{"compound": "YIn₅O₉", "space_group": "Cm, monoclinic", "method": "r2SCAN meta-GGA", "remark": "doubtful: the cell and its end members may not have kept one structure", "mixing energy relative to Y₂O₃ and In₂O₃ in the C2/m structure [meV per atom]": 0.287}